{"compound": "rhombohedral AlCuOSe", "space_group": "R3m", "method": "optB88-vdW+U", "DOS within ~0.2 eV of EF [states/eV per atom]": 0.225, "mean magnitude of the group velocity on the Fermi surface [10⁵ m/s]": 4.870}
{"compound": "orthorhombic CRe2SiY", "space_group": "Cmcm", "method": "AM05", "DOS within ~0.2 eV of EF [states/eV per atom]": 0.447}
{"compound": "rhombohedral MgSb2Sn", "space_group": "R3m", "method": "PBE", "remark": "doubtful", "DOS within ~0.2 eV of EF [states/eV per atom]": 0.169}
{"compound": "GeSi3C3Sn", "space_group": "P3m1", "method": "LDA", "DOS within ~0.2 eV of EF [states/eV per atom]": 0.132}
{"compound": "orthorhombic Co3Fe5NiPt", "space_group": "Amm2", "system": "-2% (001) biaxial strain", "method": "PBE", "DOS within ~0.2 eV of EF [states/eV per atom]": 0.917, "electron spin polarization in an energy window around EF [%]": -55.49, "highest spin moment of any atom [μ_B]": 2.643}
{"compound": "trigonal Bi2CaPb2", "space_group": "P-3m1", "method": "PBE", "DOS within ~0.2 eV of EF [states/eV per atom]": 0.415}
{"compound": "trigonal Pt3S2Se4", "space_group": "P-3m1", "system": "[11-20] axis strained uniaxially by +0.75%", "method": "PBE+D3(BJ)", "remark": "doubtful", "DOS within ~0.2 eV of EF [states/eV per atom]": 0.180}
{"compound": "tetragonal B2C2La", "space_group": "P4/mbm", "system": "[110] axis strained uniaxially by +1.5%", "method": "RPBE", "DOS within ~0.2 eV of EF [states/eV per atom]": 0.194}
{"compound": "In2Se4Sn", "system": "atomically thin sheet", "method": "r2SCAN", "DOS within ~0.2 eV of EF [states/eV per atom]": 0.264}
{"compound": "CdSb2", "space_group": "P21/m", "method": "PBE", "remark": "doubtful", "DOS within ~0.2 eV of EF [states/eV per atom]": 0.386}
{"compound": "rhombohedral CHf4N4V", "space_group": "R3m", "method": "PBEsol", "DOS within ~0.2 eV of EF [states/eV per atom]": 0.419, "highest spin moment of any atom [μ_B]": 0.001}
{"compound": "CsCl-type HfOs", "system": "-1% (111) biaxial strain", "method": "PW91", "DOS within ~0.2 eV of EF [states/eV per atom]": 0.145, "strain-induced change in total energy [meV/atom]": 4.216, "avg. in-plane stress (+ = tension) [GPa]": -3.944}
{"compound": "β′-AlNi2Ti", "method": "PBEsol", "DOS within ~0.2 eV of EF [states/eV per atom]": 0.855, "mean magnitude of the group velocity on the Fermi surface [10⁵ m/s]": 3.068}
{"compound": "orthorhombic GeIrPtSi", "space_group": "Pmn21", "method": "r2SCAN+rVV10", "DOS within ~0.2 eV of EF [states/eV per atom]": 0.128}
{"compound": "cubic LiPtSi", "space_group": "F-43m", "system": "+3% (001) biaxial strain", "method": "PBEsol", "DOS within ~0.2 eV of EF [states/eV per atom]": 0.441, "mean magnitude of the group velocity on the Fermi surface [10⁵ m/s]": 8.162, "strain-induced change in total energy [meV/atom]": 9.048, "avg. in-plane stress (+ = tension) [GPa]": 3.465}
{"compound": "tetragonal MnO6Sr2Ti", "space_group": "P4/mmm", "system": "[110]–[001] shear strain: +1.5%", "method": "PBE", "remark": "not the ground state; doubtful", "DOS within ~0.2 eV of EF [states/eV per atom]": 0.074, "electron spin polarization in an energy window around EF [%]": 95.16}